Simulation summary

According to PET-MAD-S 1.6 (machine-learned potential), monoclinic TaW2N3 (space group Cm) has a bulk modulus of 306 GPa. At the AM05 level, orthorhombic Be4Te3Se (space group Amm2) (biaxially strained by +2% in the (010) plane) shows a lowest Γ-point phonon frequency excluding acoustic modes (imaginary reported as negative) of 30.74 1/cm. According to PBEsol, NbMoSiGe (space group Pmm2) has a lowest Γ-point phonon frequency excluding acoustic modes (imaginary reported as negative) of 43.79 1/cm. At the PET-MAD-S 1.6 (machine-learned potential) level, NaAgYInI6 (space group R3) (-1% biaxial strain in the (0001) plane) shows a volume per atom of 39 Å³ per atom. According to PET-OMAD-S+D3(BJ) (machine-learned potential), rhombohedral YZnAsS (space group R-3m) has a C44 of 31.89 GPa and a polycrystalline Poisson's ratio ν (Hill average) of 0.334. According to r2SCAN+D3(BJ)-ATM, monoclinic Sr4SeS5 (space group Cm) has a hole conductivity effective mass (directional harmonic mean) of 0.570 m_0. According to rVV10, monoclinic diantimony trisulfide (space group P21/c) (biaxially strained by +0.8% in the (010) plane) has a lowest Γ-point phonon frequency excluding acoustic modes (imaginary reported as negative) of 26.09 1/cm. At the HSEsol level, Sn8PbGe (space group P4/m) shows a calculated energy band gap of 0.0 eV. According to PBEsol, Cr2PdNi3P3 (space group Amm2) has a ΔEf of -0.6 eV atom⁻¹. According to r2SCAN+rVV10+SOC, trigonal Pb3Hg5S6Se2 (space group P3m1) has a ΔEf of -0.3 eV atom⁻¹. According to r2SCAN+SOC, orthorhombic In2Te (space group Cmcm) (biaxially strained by +2% in the (100) plane) has a calculated energy band gap of 0.0 eV. At the HSE06 level, Li2SiF6 (space group P-31m) shows a calculated smallest direct gap of 11.27 eV. At the rVV10 level, tetragonal magnesium boronitride (space group P4/mmm) (remark: doubtful: the gap is so narrow that the bands may be inverted) shows a hole conductivity effective mass (directional harmonic mean) of 0.824 m_0. According to r2SCAN, cubic Ba2RuZnO6 (space group Fm-3m) (+2% strain applied along the [111] axis) (remark: not the ground state) has a DOS near EF (about ±0.2 eV) of 0.504 states/eV per atom, a spin polarisation in the vicinity of the Fermi level of 100 %, a highest spin moment of any atom of 1.194 μ_B, an E(ε) − E(0) of 3.299 meV per atom and a longitudinal stress in uniaxial tension (+) or compression (−) of 3.995 GPa. According to PET-OMat-S (machine-learned potential), tetragonal TiIrRuAl6 (space group P4mm) (remark: without LO-TO splitting) has a highest-frequency Γ mode without LO–TO splitting of 415 1/cm. According to PBEsol, tetragonal KCs2F3 (space group I4/mmm) (remark: without LO-TO splitting) has a highest-frequency Γ mode without LO–TO splitting of 280 1/cm.